Calculated properties

GGA-PBEsol run on monoclinic Al5In3P2Bi2Sb4 [Cm, no. 8] finished: ΔHf = -0.06 eV atom⁻¹
PET-MAD-S 1.6 (machine-learned potential) run on rhombohedral Sn6C5Ge [R3, no. 146] finished: ΔHf = 0.75 eV atom⁻¹
DFT-LDA run on hexagonal LiRu6P4 [P-6m2, no. 187] finished: ΔHf = -0.57 eV atom⁻¹
r²SCAN+rVV10 run on triclinic TaVMoO8 [P1, no. 1], P1 order with 100% unlike pairs finished: ΔHf = -2.51 eV atom⁻¹
r²SCAN run on Pb2HfTiO6 [P4/mmm] finished: ΔHf = -2.68 eV atom⁻¹
PET-OMat-S (machine-learned potential) run on NaCl-type AlAs finished: ΔHf = -0.19 eV atom⁻¹; vs experiment: AlAs (zincblende, F-43m): formation enthalpy -116.3 kJ/mol (300 K)
r²SCAN+D3(BJ) run on monoclinic In4PAs2Sb [Pm, no. 6] (remark: doubtful: it includes the strain energy of another functional's geometry) finished: ΔHf = -0.29 eV atom⁻¹
DFT-LDA run on Sc4InGaN6 [Pm] (remark: doubtful: it includes the strain energy of another functional's geometry) finished: ΔHf = -1.55 eV atom⁻¹
r²SCAN run on rhombohedral Ga2InHf2N5 [R-3m, no. 166] (remark: doubtful: it includes the strain energy of another functional's geometry) finished: ΔHf = -0.87 eV atom⁻¹
r²SCAN run on rhombohedral Sc4InN5 [R-3m, no. 166] finished: ΔHf = -1.73 eV atom⁻¹
GGA-PBE run on tetragonal PrLaCo4P4 [P4/mmm, no. 123] finished: ΔHf = -1.00 eV atom⁻¹
PET-OMat-S (machine-learned potential) run on tetragonal AuGaSeTe [P4mm, no. 99] finished: ΔHf = -0.06 eV atom⁻¹